Simulation summary

| Crystal | Symmetry | Case | Theory | Work function [eV] |
|---|---|---|---|---|
| MgTiIrGa(110) slab | F-43m | 6.6 Å film | LDA | 3.86 |